Simulation summary

Sc3Os3Ge2B in Pnma / r²SCAN / heat of formation: -0.60 eV atom⁻¹
HfTiNi2InBi in I-4, temperature: 300 / Boltzmann equation in PET-MAD, on a structure that the potential relaxed and DFT didn't / isotropic average of the lattice thermal conductivity κ_l at 300 K from MLP-based BTE calculations: 7.92 W/(m·K) / BTE-calculated κ_latt in the direction of easiest heat flow at 300 K (ML interatomic potential): 8.63 W/(m·K) / lattice thermal conductivity along the least conductive direction at 300 K (BTE, machine-learned potential): 6.50 W/(m·K) / ratio of largest to smallest principal lattice thermal conductivity at 300 K from the phonon Boltzmann equation with a machine-learnt potential: 1.33 / isotopically pure mean κ_L at 300 K (MLIP, BTE): 7.98 W/(m·K) / mode-averaged relative phonon linewidth ⟨Γ/ω⟩ (MLFF + BTE, 300 K): 0.70 %
SnNb2O5F in Pmm2 / r²SCAN / net magnetic moment μ: 0.00 μB/atom
NaScTi15O32 in Pm / B3LYP (remark: without LO-TO splitting) / ω_max(Γ): 917 cm^-1
LaGaGeO5 in P-1 / r²SCAN / calculated density: 6.01 g/cm^3 / energy relative to competing phases: 19 meV per atom / cohesion energy: 5.67 eV atom⁻¹
U2Re2C3 in C2/m / r²SCAN / incompressibility: 183 GPa
NaErF4 in P3 / r²SCAN (remark: 4f moments left out) / net magnetic moment μ: 0.00 μB/atom
KGa5SnP6 in R3m / HSE / calculated minimum direct energy gap: 1.21 eV / calculated density: 3.96 g/cm^3 / energy relative to competing phases: 25 meV per atom
Ba4IrO6 in R-3c / HSE / calculated band gap: 1.56 eV
PdGeO4 in Cmmm / HSE / calculated band gap: 0.83 eV
AuGaTe2 in Ibam, temperature: 600, bands: hse06, carriers: electrons, doping: 19 / r2SCAN's bands fitted to HSE06's (with spin-orbit coupling) / electronic band gap used (HSE06 hybrid functional, spin-orbit effects included): 0.78 eV
In2Ga2Te3 in R-3m / rev-vdW-DF2 / net magnetic moment μ: 0.00 μB/atom
HgSiF6 in R-3 / r²SCAN / heat of formation: -2.74 eV atom⁻¹
GeSeS in Pmmn / HSE / calculated minimum direct energy gap: 1.36 eV / calculated band gap with SOC: 1.05 eV
TaNbO3F3 in R3m / r²SCAN / incompressibility: 142 GPa
Fe3Ni2Pt6Sn2 in I-43m / r²SCAN / calculated density: 14.46 g/cm^3 / energy relative to competing phases: 225 meV per atom / cohesion energy: 5.09 eV atom⁻¹ / DOS at E_F: 0.42 per eV per atom
MgNi in P4/mmm / GGA-PBEsol / heat of formation: -0.10 eV atom⁻¹
BaHg5(11-20) surface in P6/mmm / r²SCAN / vacuum work function: 3.46 eV
Sr2NbO4 in I4/mmm / GGA-PBEsol (remark: the magnetic order is undecided) / highest magnetic moment on any atom: 0.12 Bohr magnetons / μ_0M_s: 0.00 T / absolute value of the spin polarization at E_F: 0.00 % / FM stabilisation energy against the most favourable competing order: -1 meV per magnetic atom
SrNi2P2 in I4/mmm / r²SCAN / transport spin polarization (negative if minority spins dominate): 0.00 % / ω_p,min over all directions: 3.05 eV / largest plasma energy ħω_p along any direction: 5.58 eV / product of bulk resistivity and electron mean free path: 10.8 10⁻¹⁶ Ω m² / ρ_0λ along the optimal transport axis: 8.3 10⁻¹⁶ Ω m² / ρλ along the worst axis: 26.5 10⁻¹⁶ Ω m²
KInSb3P in Pnma / r²SCAN / calculated density: 4.70 g/cm^3 / energy relative to competing phases: 11 meV per atom / cohesion energy: 2.71 eV atom⁻¹
Sc3ZrS4 in Pm-3m / r²SCAN / volume: 17.7 Å3/atom
CuO in Pbam / r2SCAN+U / calculated band gap: 0.84 eV
MgTiH6 in R-3m / a learned potential, on a structure that the potential relaxed and DFT didn't / equilibrium volume V_0 from ML force field relaxation only (no DFT relaxation): 6.01 Å3/atom / MLIP formation energy (MLIP-relaxed structure, no DFT relaxation): 0.009 eV atom⁻¹ / ML-potential decomposition energy (negative if stable, structure relaxed by the potential and not by DFT): 292 meV per atom